Simulation summary

## Sr$_{2}$Sb$_{2}$BiP (Imma, no. 74)
RPBE results
remark: doubtful: it includes the strain energy of another functional's geometry
enthalpy of mixing ΔH$_{mix}$ from the P4/nmm end members SrSbP and SrSbBi: 35.41 meV per atom